Within ωB97M-V//r2SCAN+rVV10, octafluorocyclobutane adsorbed on Si(111), with one H on each top Si atom (coverage 0.87 per nm², intact) (remark: not checked against measurements) is found to have an adsorption energy, negative when adsorption is favourable of -0.27 eV.

Within RPBE//rev-vdW-DF2, SiH4 on the (0001) surface of ruthenium precovered with 7.9 oxygen atoms per nm² (1.02 nm² cell) (remark: the same calculation in rev-vdW-DF2 missed its lab check on clean surfaces; it may split as it lands) is found to have a surface binding energy of the adsorbate, Eb (negative if bound) of -0.99 eV.

Si(CH3)3(OC(CH3)(CHC(CH3)(O))) adsorbed on Cu(111) was studied in rev-vdW-DF2 (remark: this method missed its lab check), where its surface binding energy of the adsorbate, Eb (negative if bound) equals -1.04 eV and its ΔEf [CH4(g)/H2O(g)/SiH4(g)/H2(g) reference] equals 4.66 eV.

SiI4/t-MoSi2(112) (Si-terminated) was studied in rev-vdW-DF2 (remark: this method missed its lab check; an adsorbate has partly split; some starts fell apart, so it may be short-lived), where its surface binding energy of the adsorbate, Eb (negative if bound) equals -2.08 eV and its formation energy relative to HI(g), SiH4(g) and H2(g) equals -4.74 eV.

AlEt3 adsorbed on fluorinated α-Al2O3(0001), with 15.3 bridging F per nm² (coverage 0.73 per nm², intact) was studied in rev-vdW-DF2//r2SCAN+rVV10 (remark: not checked against measurements; counts from the monomer, though the vapour can be largely dimers), where its adsorption energy, negative when adsorption is favourable equals -0.49 eV.

RuCp2 adsorbed on α-cristobalite SiO2(101) with 4.9 Si-CH3 per nm² (coverage 0.61 per nm², intact) was studied in HSE06-D3//r2SCAN+rVV10 (remark: not checked against measurements), where its adsorption energy, negative when adsorption is favourable equals -0.59 eV.

Within r2SCAN+rVV10//rev-vdW-DF2, CO on Si-precovered (16.1 nm⁻²), Si-terminated CoSi2(111) (1.12 nm² cell) (remark: the same calculation in rev-vdW-DF2 missed its lab check on clean surfaces) is found to have a surface binding energy of the adsorbate, Eb (negative if bound) of -0.32 eV and an adsorption energy difference from the bare surface (positive if weaker) of 1.43 eV.

SiH4 adsorbate on a bare β-Si3N4(10-10) slab (coverage 0.76 per nm², intact) was studied in rev-vdW-DF2//r2SCAN+rVV10 (remark: not checked against measurements; at best metastable, as a reacted form is lower in r2SCAN+rVV10), where its adsorption energy, negative when adsorption is favourable equals -0.60 eV.

OH(ads) on Si0.5Ge0.5(100)-(2×1)-Cl, with two Cl per dimer, one on each atom (coverage 0.82 per nm², intact) was studied in r2SCAN+rVV10 (remark: not checked against measurements; one random arrangement of the alloy; a bond of the surface opens), where its adsorption energy, negative when adsorption is favourable equals -3.08 eV.

PhSH adsorbed on hydroxylated monoclinic ZrO2(-111), with 4.5 bridging OH per nm² (coverage 0.75 per nm², intact) was studied in HSE06-D3//r2SCAN+rVV10 (remark: not checked against measurements; at best metastable, as a reacted form is lower in r2SCAN+rVV10), where its adsorption energy, negative when adsorption is favourable equals -1.30 eV.

CH3OH_ad on the molybdenum (110) facet already bearing Cp ligands at a surface density of 2.3 nm⁻² (1.75 nm² cell) was studied in rev-vdW-DF2 (remark: this method missed its lab check on clean surfaces), where its surface binding energy of the adsorbate, Eb (negative if bound) equals -0.74 eV.

GaMe3 adsorbed on GaN(0001), with OH on three in four of the top Ga atoms and H2O on the rest (coverage 0.95 per nm², intact) was studied in HSE06-D3//r2SCAN+rVV10 (remark: not checked against measurements; the slab has an unscreened polarization field; the surface is metastable, as it has a lower form; a bond of the surface opens), where its adsorption energy, negative when adsorption is favourable equals -0.87 eV.

Within rev-vdW-DF2, CH2F2 on clean Rh(111) (coverage 1.01 per nm², intact) (remark: the same calculation in r2SCAN+rVV10 missed its lab check) is found to have an adsorption energy, negative when adsorption is favourable of -0.22 eV.

Within r2SCAN+rVV10, aniline adsorbed on hydroxylated monoclinic HfO2(-111), with 2.3 terminal OH, 2.3 bridging OH and 2.3 H2O per nm² (coverage 0.76 per nm², intact) (remark: not checked against measurements) is found to have an adsorption energy, negative when adsorption is favourable of -1.34 eV.

trisilylamine adsorbed on AlN(0001), with NH2 on three in four of the top Al atoms and NH3 on the rest (coverage 1.00 per nm², intact) was studied in HSE06-D3//r2SCAN+rVV10 (remark: not checked against measurements; the slab has an unscreened polarization field), where its adsorption energy, negative when adsorption is favourable equals -0.61 eV.

H2 on Al-terminated RuAl(100) was studied in rev-vdW-DF2 (remark: this method missed its lab check), where its surface binding energy of the adsorbate, Eb (negative if bound) equals -0.05 eV.

Within rev-vdW-DF2//r2SCAN+rVV10, TiCl4 on defective single-layer MoS2 (unsupported), with 1 in 16 S sites of the top S layer vacant (coverage 0.72 per nm², intact) (remark: not checked against measurements) is found to have an adsorption energy, negative when adsorption is favourable of -0.45 eV.

Si2H6 adsorbed on bare θ-TaN(0001), ending in Ta (coverage 1.12 per nm², intact) was studied in r2SCAN+rVV10 (remark: this method missed its lab check; partly dissociated, with a bond stretched by over 18%; the surface is metastable, as it has a lower form; at best metastable, as a reacted form is lower in r2SCAN+rVV10), where its adsorption energy, negative when adsorption is favourable equals -5.91 eV.

Within rev-vdW-DF2, TiF4(ads) on Si-terminated TiSi2(111), C54 phase (remark: this method missed its lab check) is found to have a surface binding energy of the adsorbate, Eb (negative if bound) of -0.22 eV and an E_form (ref. Ti(s), HF(g), H2(g)) of -5.93 eV.

SiF2I2 adsorbed on Ni/Si-terminated NiSi(111) was studied in optB88-vdW//rev-vdW-DF2 (remark: the same calculation in rev-vdW-DF2 missed its lab check), where its surface binding energy of the adsorbate, Eb (negative if bound) equals -0.66 eV and its ΔEf [HF(g)/SiH4(g)/HI(g)/H2(g) reference] equals -4.56 eV.

Si2Cl6 on the rutile SnO2 (110) surface, bare (coverage 0.78 per nm², intact) was studied in rev-vdW-DF2//r2SCAN+rVV10 (remark: not checked against measurements; depends on the slab's thickness; at best metastable, as a reacted form is lower in r2SCAN+rVV10), where its adsorption energy, negative when adsorption is favourable equals -0.80 eV.

NH3 on 1 ML H-capped 4H-SiC(0001) (one H atop each top Si) (coverage 1.02 per nm², intact) was studied in ωB97M-V//r2SCAN+rVV10 (remark: not checked against measurements), where its adsorption energy, negative when adsorption is favourable equals -0.11 eV.

Within RPBE//rev-vdW-DF2, adsorbed F atom on CO-precovered Ir(111), CO precoverage 3.9 × 10¹⁴ cm⁻² (1.03 nm² cell) (remark: the same calculation in rev-vdW-DF2 missed its lab check on clean surfaces) is found to have a surface binding energy of the adsorbate, Eb (negative if bound) of -3.09 eV and an adsorption energy difference from the bare surface (positive if weaker) of 0.10 eV.

NH3 on TiN(111) with θ(O) = 1 ML in the next N lattice positions and θ(H) = 1/3 ML on top of the O (coverage 1.08 per nm², intact) was studied in vdW-DF2 (remark: not checked against measurements; an idealized termination), where its adsorption energy, negative when adsorption is favourable equals -0.58 eV.